Calculations on the lithium copper tungsten oxide Li3CuWO5 (P-1) with r2SCAN yield a density of 6.14 g/cc, a decomposition energy (negative if stable) of 127 meV per atom and a cohesive energy of 5.07 eV/atom. With r2SCAN+rVV10, we obtain for K2Ti6O12Se (C2/m) a density of 3.49 g/cc, a decomposition energy (negative if stable) of 31 meV per atom and a cohesive energy of 6.33 eV/atom. Calculations on Cu2Fe2TeS3 (C2) with PBEsol yield a density of 5.26 g/cc and a total DOS at the Fermi energy of 0.33 per eV per atom. With r2SCAN, we obtain for the Na-Pd-Sn compound Na2Pd2Sn (R-3m) a density of 6.15 g/cc, a decomposition energy (negative if stable) of 49 meV per atom, a cohesive energy of 3.06 eV/atom and a total DOS at the Fermi energy of 0.43 per eV per atom.